Simulation summary

DFT-PBEsol run on hexagonal Ta₆Ge₂P [P-62m, No. 189] finished: volume = 16.1 Å³/atom
MACE-MPA-0+D3(BJ) (machine-learned potential) run on tetragonal AcZn₂VN₄ [I-42m, No. 121] finished: shear modulus (Hill average) = 55.71 GPa, Young's modulus (Hill average) = 147.7 GPa, elastic constant C11 = 251.5 GPa, elastic constant C12 = 129.4 GPa, elastic constant C13 = 103.4 GPa, elastic constant C33 = 153.7 GPa
PET-OMat-S (machine-learned potential) run on rhombohedral Ni₃InSnSe₂ [R-3m, No. 166] finished: formation energy = -0.32 eV/atom
optB86b-vdW run on Li2BaAsP [I4mm] (remark: doubtful: the gap is so narrow that the bands may be inverted) finished: mean electron effective mass = 0.39 m_e